Computed values

Formula	Space group	System	Functional	Lowest photon energy hν with α ≥ 10 μm⁻¹ [eV]	Reflectance R at λ = 589 nm [%]	n at 589 nm	Extinction coefficient k at 589 nm	n at 193 nm	Extinction coefficient k at 193 nm
W₂Ca₆N₆O	R3̄	pressure: 6 GPa	DD-r2SCANH	2.787	20.12	2.627	0.000	2.466	1.224
CdZnMg₄S₆	C2	-	hybrid DFT (HSE06)	4.557	17.90	2.467	0.000	3.074	1.740